With r2SCAN+rVV10, we obtain for orthorhombic Cd2ZnSe3 (space group Imm2) a modulus of rigidity of 18 GPa and a modulus of elasticity of 50 GPa. With r2SCAN meta-GGA, we obtain for rhombohedral chromium(III) selenide a modulus of rigidity of 42 GPa and a modulus of elasticity of 104 GPa. Calculations on NaCl-type lanthanum phosphide with r2SCAN meta-GGA yield a modulus of rigidity of 48 GPa and a modulus of elasticity of 118 GPa. With r2SCAN+rVV10, we obtain for rhombohedral CrGeS3 (space group R-3) a modulus of rigidity of 26 GPa and a modulus of elasticity of 64 GPa. With r2SCAN+U, we obtain for monoclinic NiTeO4 (space group P2_1/c) a modulus of rigidity of 93 GPa and a modulus of elasticity of 235 GPa. With r2SCAN+U, we obtain for monoclinic Mn2VO5 (space group C2/c) a modulus of rigidity of 55 GPa and a modulus of elasticity of 142 GPa. With r2SCAN meta-GGA, we obtain for AgMg3Al4(HPO4)4(PO4)4·8H2O (space group P1) a modulus of rigidity of 26 GPa and a modulus of elasticity of 64 GPa. Calculations on tetragonal Ba3Ir2O7 (space group I4/mmm) with r2SCAN meta-GGA yield a modulus of rigidity of 61 GPa and a modulus of elasticity of 161 GPa. With r2SCAN meta-GGA, we obtain for CaHf3N4 (space group P63/mmc) a modulus of rigidity of 152 GPa and a modulus of elasticity of 371 GPa. Calculations on rhombohedral RbAc3Pt8 (space group R3m) with r2SCAN meta-GGA yield a modulus of rigidity of 44 GPa and a modulus of elasticity of 119 GPa. With r2SCAN meta-GGA, we obtain for triclinic Sc5Zr4N10 (space group P-1) a modulus of rigidity of 149 GPa and a modulus of elasticity of 362 GPa. Calculations on RbC4O4N3H2 (space group P21/c) with r2SCAN meta-GGA yield a modulus of rigidity of 8 GPa and a modulus of elasticity of 21 GPa. Calculations on triclinic Na6MgZr3Si2O8(PO4)4 (space group P1) with r2SCAN+rVV10 yield a modulus of rigidity of 52 GPa and a modulus of elasticity of 128 GPa. Calculations on orthorhombic Ca2Pt2Zn (space group Immm) with r2SCAN meta-GGA yield a modulus of rigidity of 37 GPa and a modulus of elasticity of 98 GPa. With r2SCAN meta-GGA, we obtain for Ti5S8 (space group C2/m) a modulus of rigidity of 53 GPa and a modulus of elasticity of 127 GPa. With r2SCAN meta-GGA, we obtain for orthorhombic Ca3GaGe3 (space group Imm2) a modulus of rigidity of 37 GPa and a modulus of elasticity of 90 GPa.